tetragonal NiYBC (P4/nmm, #129) by r2SCAN meta-GGA -> real part of the dielectric function at 633 nm 1.1, imaginary part of the dielectric function at 633 nm 19
orthorhombic Zr4SnC2 (zirconium tin carbide) (Cmcm, #63) by r2SCAN meta-GGA -> real part of the dielectric function at 633 nm 7.2, imaginary part of the dielectric function at 633 nm 14
AgBiSe3 (Cmcm) by r²SCAN+rVV10 -> real part of the dielectric function at 633 nm 9.8, imaginary part of the dielectric function at 633 nm 12
orthorhombic Sc-Mo-Al compound ScMoAl (Amm2, #38) by r2SCAN meta-GGA -> real part of the dielectric function at 633 nm -2.0, imaginary part of the dielectric function at 633 nm 23
rhombohedral Pt6Ba2GeB (R-3m, #166) by r2SCAN meta-GGA -> real part of the dielectric function at 633 nm 0.94, imaginary part of the dielectric function at 633 nm 17
SrPd12P6 (R-3m) by r2SCAN meta-GGA -> real part of the dielectric function at 633 nm -1.7, imaginary part of the dielectric function at 633 nm 14
tetragonal Sr2Cu3AgAs4 (strontium copper silver arsenide) (P-4m2, #115) by r2SCAN meta-GGA -> real part of the dielectric function at 633 nm 3.4, imaginary part of the dielectric function at 633 nm 4.2
NpOs2 (Fd-3m) by r2SCAN meta-GGA -> real part of the dielectric function at 633 nm -7.4, imaginary part of the dielectric function at 633 nm 34
Y8Bi3AsTe4 (R-3m) by r²SCAN+rVV10 -> real part of the dielectric function at 633 nm 7.4, imaginary part of the dielectric function at 633 nm 5.3
hexagonal Y-Mg-Pt-Ag compound Y3Mg3Pt2Ag (P-62m, #189) by r2SCAN meta-GGA -> real part of the dielectric function at 633 nm -5.5, imaginary part of the dielectric function at 633 nm 21
orthorhombic Pd-Pt-Zn compound PdPtZn3 (Cmcm, #63) by r2SCAN meta-GGA -> real part of the dielectric function at 633 nm -9.2, imaginary part of the dielectric function at 633 nm 13
monoclinic Co-Pt compound CoPt3 (C2/m, #12) by r2SCAN meta-GGA -> real part of the dielectric function at 633 nm -17, imaginary part of the dielectric function at 633 nm 25
hexagonal Ba-Cu-Au compound BaCu2Au3 (P6/mmm, #191) by r2SCAN meta-GGA -> real part of the dielectric function at 633 nm -7.1, imaginary part of the dielectric function at 633 nm 7.5
tetragonal Ca-Pd-In compound CaPd4In3 (P4/mmm, #123) by r2SCAN meta-GGA -> real part of the dielectric function at 633 nm -3.3, imaginary part of the dielectric function at 633 nm 11
LaMg9Ag2 (I41/amd) by r2SCAN meta-GGA -> real part of the dielectric function at 633 nm -16, imaginary part of the dielectric function at 633 nm 16
tetragonal Ca-Ag-In-Ga compound Ca2Ag3InGa4 (P-4m2, #115) by r2SCAN meta-GGA -> real part of the dielectric function at 633 nm -9.4, imaginary part of the dielectric function at 633 nm 10
hexagonal Y-Mg compound YMg5 (P6/mmm, #191) by r2SCAN meta-GGA -> real part of the dielectric function at 633 nm -12, imaginary part of the dielectric function at 633 nm 26
monoclinic Sc3ZrS4 (scandium zirconium sulfide) (P2/c, #13) by r2SCAN meta-GGA -> real part of the dielectric function at 633 nm -9.7, imaginary part of the dielectric function at 633 nm 4.4
CaEuFeNbO6 (F-43m) by r²SCAN+U -> real part of the dielectric function at 633 nm 5.3, imaginary part of the dielectric function at 633 nm 0.83
monoclinic KHg2F6 (potassium mercury fluoride) (C2/m, #12) by r²SCAN+rVV10 -> real part of the dielectric function at 633 nm 1.7, imaginary part of the dielectric function at 633 nm 0.34
rhombohedral La-Ni-Ga compound La3Ni2Ga7 (R-3m, #166) by r2SCAN meta-GGA -> real part of the dielectric function at 633 nm 0.17, imaginary part of the dielectric function at 633 nm 28
tetragonal Ta2RuSi2 (tantalum ruthenium silicide) (P4/mbm, #127) by r2SCAN meta-GGA -> real part of the dielectric function at 633 nm 18, imaginary part of the dielectric function at 633 nm 24
cubic Sr-Ca-Zn compound SrCaZn2 (Fm-3m, #225) by r2SCAN meta-GGA -> real part of the dielectric function at 633 nm -5.7, imaginary part of the dielectric function at 633 nm 13
monoclinic La2Pd6AuB (lanthanum palladium gold boride) (C2/m, #12) by r2SCAN meta-GGA -> real part of the dielectric function at 633 nm -0.89, imaginary part of the dielectric function at 633 nm 17